{"formula": "Ir4Bi4TeSe3", "sg": "R3, no. 146", "xc": "HSE06", "softest optical mode frequency at q = 0 (negative if unstable) [cm-1]": 81.95}
{"formula": "BaLuO6Cl", "sg": "P312, no. 149", "xc": "WC", "softest optical mode frequency at q = 0 (negative if unstable) [cm-1]": -63.99}
{"formula": "Sr2MgZn", "sg": "P4/mmm", "xc": "PBEsol", "softest optical mode frequency at q = 0 (negative if unstable) [cm-1]": 79.82}
{"formula": "NbWS2Te2", "sg": "P3m1, no. 156", "xc": "rev-vdW-DF2", "softest optical mode frequency at q = 0 (negative if unstable) [cm-1]": 15.22}
{"formula": "BaCu2Al", "sg": "R-3m, no. 166", "case": "uniaxial strain ∥ [0001]: +2.25%", "xc": "HSEsol", "softest optical mode frequency at q = 0 (negative if unstable) [cm-1]": 50.26}
{"formula": "Mg2NiAg", "sg": "P4/mmm", "xc": "PBEsol", "softest optical mode frequency at q = 0 (negative if unstable) [cm-1]": 113.1, "phonon contribution to the basal-plane electrical resistivity at 300 K [μΩ cm]": 4.769, "phonon-limited resistivity along the c axis at 300 K [μΩ cm]": 5.057, "electron-phonon interaction constant lambda": 0.196, "electronic mean free path at T = 300 K [nm]": 19.43}
{"formula": "In2Al2As3P", "sg": "R3m", "xc": "PBEsol", "softest optical mode frequency at q = 0 (negative if unstable) [cm-1]": 41.97}
{"formula": "HfSeTe", "sg": "P3m1", "xc": "r²SCAN+rVV10", "softest optical mode frequency at q = 0 (negative if unstable) [cm-1]": 91.35}